First-principles data

Q: What does HSE06 give for ordered Mg₀.₅Zn₀.₅Na₂SiSe₄ (Amm2) (under 3 GPa pressure)?
A: The computed VBM–CBM gap is 2.4 eV.

Task: estimate the HSE06 result for Hf₃N₆SbTa₂ (P3m1) (at the lattice parameters of Hf₃Ta₂WN₆).
Answer: computed VBM–CBM gap 0.0 eV

Q: What does r2SCAN+rVV10 give for IrCoRhAl₄ intermetallic (Amm2) ((001) biaxial strain, ε = +1%)?
A: The computed VBM–CBM gap is 0.0 eV.

Q: What does PBEsol+D3(BJ) give for 14H-silicon carbide?
A: The computed VBM–CBM gap is 1.7 eV.
In experiments on SiC (phase not stated), the band gap is 3.0 eV (indirect).

Q: What does HSE06 give for dizirconium silicide (I4/mcm) (uniaxially strained by +1.5% along [001], zero transverse strain)?
A: The computed VBM–CBM gap is 0.0 eV.
When unstrained Zr2Si (tetragonal, I4/mcm) is measured, the band gap is 0 eV (metallic, no gap).

Q: What does HSE12s give for La₂ZnPtO₆ (lanthanum zinc platinum oxide) (C2/m)?
A: The computed VBM–CBM gap is 3.8 eV.

Q: What does PBEsol give for Nb₅Ir₄Pd intermetallic (P4/mmm)?
A: The computed VBM–CBM gap is 0.0 eV.

Q: What does rVV10 give for C₅FeO₅ (C2/c) (under 0.5 GPa pressure)?
A: The computed VBM–CBM gap is 3.3 eV.

Task: estimate the HSE06 result for ordered AgBa₀.₅Sr₀.₂₅Ca₀.₂₅Bi (C2/m).
Answer: computed VBM–CBM gap 0.0 eV

Task: estimate the GFN1-xTB (tight binding) result for TaMo₃Se₈ (tantalum molybdenum selenide) (P6̄m2) ((0001) biaxial strain, ε_∥ = +1.6%, ε_⊥ = 0) (remark: doubtful: it relaxed to a cell whose proportions differ from the given one's by over 8%).
Answer: computed VBM–CBM gap 0.0 eV

Q: What does r²SCAN give for FeCo₃Si₂ (iron cobalt silicide) (C2/m) (under 2.5 GPa pressure)?
A: The computed VBM–CBM gap is 0.0 eV.

Q: What does PBEsol give for ordered Fe₃Sn₀.₅Si₀.₅ (P4/mmm) ([110] axis strained uniaxially by +1.2%)?
A: The computed VBM–CBM gap is 0.0 eV.